First-principles data

r2SCAN+D3(BJ) predicts that C12H8AgN5O3 (space group C2) has a formation enthalpy of -0.01 eV per atom.
rVV10 gives C18H22P2O4 (space group P-1) a formation enthalpy of -0.27 eV per atom.
PET-OMAD-S (machine-learned potential) predicts that RbAlBiH (space group R3m) has a formation enthalpy of -0.24 eV per atom.
MACE-MPA-0 (machine-learned potential) gives lithium metaaluminate (LiAlO2) (space group Aem2) a formation enthalpy of -2.76 eV per atom. In experiments on LiAlO2 (phase not stated), the formation enthalpy is -1190 kJ/mol, or -3.083 eV/atom (298 K).
GGA-PBEsol predicts that Hf4NbWN6 (space group Amm2) has a formation enthalpy of -1.49 eV per atom.
BEEF-vdW gives NiCoIn2Sb2 (space group R3m) a formation enthalpy of -0.06 eV per atom.
TM gives pyrochlore bismuth pyrostannate a formation enthalpy of -1.66 eV per atom.
RPA@r2SCAN gives CrNi3 (space group Pmmn) (remark: doubtful: it includes the strain energy of another functional's geometry) a formation enthalpy of 0.02 eV per atom.
AM05 gives Bi2In7 (space group P-31m) (remark: doubtful: it includes the strain energy of another functional's geometry) a formation enthalpy of 0.03 eV per atom.
GGA-PBEsol predicts that Na2BaSiSe4 (space group I-42m) has a formation enthalpy of -1.16 eV per atom.
DFT-LDA gives PdCoSi4 (space group R-3m) a formation enthalpy of -0.46 eV per atom.
GGA-PBEsol gives LiBa2O2F (space group R-3m) a formation enthalpy of -2.65 eV per atom.
SevenNet-0 (machine-learned potential) gives GaAl3Ca2B4O14 (space group R3) a formation enthalpy of -2.78 eV per atom.
GGA-PBEsol gives FeGaZn3O6 (space group R3m) a formation enthalpy of -1.49 eV per atom.
DFT-LDA predicts that ordered W0.5Mo0.5S2 (space group P-6m2) (P-6m2-type order, 50% pairs of dissimilar atoms) (remark: doubtful: it includes the strain energy of another functional's geometry) has a formation enthalpy of -1.07 eV per atom.
rSCAN gives AlHg2RbTe4 (space group I222) (remark: doubtful: it includes the strain energy of another functional's geometry) a formation enthalpy of -0.58 eV per atom.
HSE06 hybrid DFT gives CrMn2GeS6 (space group R3) (remark: doubtful: it includes the strain energy of another functional's geometry) a formation enthalpy of -0.49 eV per atom.
WC gives Ga3InFe2Se8 (space group C2) (ferromagnetic) (remark: doubtful: it includes the strain energy of another functional's geometry) a formation enthalpy of -0.39 eV per atom.
GGA-PBEsol gives CdGeS2 (space group P4/mmm) a formation enthalpy of -0.40 eV per atom.
DFT-LDA gives InGa3O6 (space group Cm) (remark: doubtful: it includes the strain energy of another functional's geometry) a formation enthalpy of -2.02 eV per atom.
GGA-PBEsol gives Co4PtNi5 (space group C2/m) a formation enthalpy of -0.01 eV per atom.
HSE06 hybrid DFT gives PbFe3Te2 (space group P63/mmc) (remark: doubtful: it includes the strain energy of another functional's geometry) a formation enthalpy of 0.13 eV per atom.
RPA@PBEsol predicts that AlFeRuCr (space group F-43m) (remark: doubtful: it includes the strain energy of another functional's geometry) has a formation enthalpy of -0.25 eV per atom.
MACE-MPA-0 (machine-learned potential) gives Ni2PdSi6 (space group I4/mmm) a formation enthalpy of -0.29 eV per atom.